r2SCAN+rVV10//rev-vdW-DF2 gives the (1 0 0) surface of hafnium monosilicide (HfSi) (No. 62) (outer planes as cut: Hf/Hf/Si/Si at depths of 0.0/1.0/1.9/2.5 Å, axes: 6.9 × 3.8 × 5.2 Å) (remark: not checked against measurements) a WF of 3.84 eV. DD-PBE0 + transition-state theory with r2SCAN prefactors predicts that oxygen vacancy (V_O) in amorphous indium gallium zinc oxide with In:Ga:Zn = 1:2:1 (realization no. 6 of the 171-atom cell) (remark: a learned potential made the glass; not checked against measurements) has a base-10 logarithm of the defect diffusivity in cm²/s at 100 °C in the +2 charge state of -20.0, a base-10 logarithm of the defect diffusivity in cm²/s at 200 °C in the +2 charge state of -16.0, a base-10 logarithm of the defect diffusivity in cm²/s at 300 °C in the +2 charge state of -13.3 and a base-10 logarithm of the defect diffusivity in cm²/s at 400 °C in the +2 charge state of -11.5. HISS predicts that H interstitial close to the Si(001)/Si₄O₅N₂ interface (host a-Si₄O₅N₂, depth from interface 1: 0.5 Å, bonded neighbors: 1 Si at q = +1, 1 Si at q = -1) (remark: one site in one model; shallow levels aren't counted; includes a wider rearrangement of the stack) has a stable charge state at the Si VBM of 1 e and a defect charge state with the Fermi level at the Si conduction band edge of -1 e. optB88-vdW//r2SCAN+rVV10 gives the reaction SiMe3(OMe) → SiMe3* + OMe* (SiMe3(OMe) = methoxytrimethylsilane) on Ru(0001) (clean surface) (surface cell area 1.01 nm²) (remark: not checked against measurements) a reaction energy with the products still adsorbed and the surface annealed, referenced to the separated reactants of -0.90 eV. transition-state theory on r2SCAN+rVV10 gives Mo(CO)6 adsorbed on Pt(111) (clean surface) (surface cell area 1.07 nm²) (remark: a lower, reacted state exists; its electronic state is in doubt) an activation energy of non-dissociative desorption at 250 °C (Arrhenius) of 2.87 eV, a log10 of the pre-exponential factor for molecular desorption in s⁻¹ at 250 °C of 18.7, a log10 of the molecular desorption rate constant in s⁻¹ at 150 °C of -15.6, a log10 of the molecular desorption rate constant in s⁻¹ at 250 °C of -9.0, a log10 of the molecular desorption rate constant in s⁻¹ at 350 °C of -4.6 and a log10 of the molecular desorption rate constant in s⁻¹ at 450 °C of -1.4. optB88-vdW//rev-vdW-DF2 predicts that the reaction Mo(C6H6)2* → Mo(cyclo[CCHCHCHCHCH])(C6H6)* + H* on Mo(110) precovered with 4.6 NH per nm² (supercell area of 1.75 nm²) (remark: the same calculation in rev-vdW-DF2 missed its lab check on clean surfaces' barriers; any barrier to entering the layer is left out) has an apparent activation energy relative to the gas-phase reactant of -0.38 eV. optB88-vdW//rev-vdW-DF2 predicts that the step Co(CH₃N(CH₂)CH₂CH₂N(CH₃)CH₃)Cl₂* → CoCl₂* + CH₃N(CH₂)CH₂CH₂N(CH₃)CH₃* on the Co/Si-terminated CoSi(100) surface (remark: the same calculation in rev-vdW-DF2 missed its lab check; no saddle, as the path falls straight to the products; the top lies below the separated reactants or products) has a barrier along the proposed path, relative to the adsorbed reactant of -0.01 eV. r2SCAN on r2SCAN+rVV10 geometries gives an O atom (in ClMoO2; bonded to Mo, and to Y of the surface; one of 2 alike) of the adsorbed product of the step O-H* + MoO2Cl2 → O-MoO2Cl* + HCl on hydroxylated bixbyite Y₂O₃(111) surface with 3.1 bridging OH groups per nm² (surface concentration Γ = 0.52 nm⁻²) (remark: the product may have lower forms) a ground-state q_Bader(O) of -0.97 e. RPBE on rescaled r2SCAN geometries gives a carbon interstitial defect (Cᵢ) in palladium (Pd) (No. 225) (ground-state site, C–Pd coordination number 6, carbon uptake from CH₄ with H₂ evolution) (remark: the same calculation in r2SCAN missed its lab check on heats of solution; run without spin, though r2SCAN would give the crystal moments) an energy of solution ΔE_sol (ZPE not included) of 1.83 eV and an E_sol incl. r2SCAN ZPE of 1.28 eV. r2SCAN predicts that a free-standing 1.27 nm thick (10-10) film of TaN (P-6m2) (10 atomic layers, unlike faces with the top one Ta-terminated, 300 K, current along [0001], by projection on atomic spheres) (remark: a slightly lower magnetic state may exist) has a ballistic conductance projected onto layer 7 from the top (Ta), normalised to the total of 11.7 %, a ballistic conductance projected onto layer 8 from the top (N), normalised to the total of 1.2 %, a ballistic conductance projected onto layer 9 from the top (Ta), normalised to the total of 12.0 % and a ballistic conductance projected onto layer 10 from the top (N), normalised to the total of 5.5 %. rev-vdW-DF2//r2SCAN+rVV10 predicts that the reaction [C4H9S]* + Ru(EtCp)2 → EtCp* + [C4H9S]Ru(EtCp) (Ru(EtCp)2 = bis(ethylcyclopentadienyl)ruthenium) at a full inhibitor layer of butanethiol (bound by BuSH + OH* → C4H9S* + H2O; 3.1 per nm²) on amorphous Ta₂O₅ with 4.7×10¹⁴ OH/cm² (surface cell area 1.27 nm²) (remark: not checked against measurements; from a constrained structure, not a true saddle; one patch of a glass that a learned potential made; the slab has a lower form) has an apparent activation energy relative to the separated reactants of 2.24 eV and an activation energy from the adsorbed state of 2.95 eV. ωB97M-V//ωB97X-D3(BJ) predicts that gaseous ZrCl2(OtBu) (name: (tert-butoxo)dichlorozirconium) has an energy of the relaxed cation relative to the cation at the neutral geometry of -0.27 eV and a ΔE_relax (anion, neutral geometry → anion geometry) of -0.08 eV.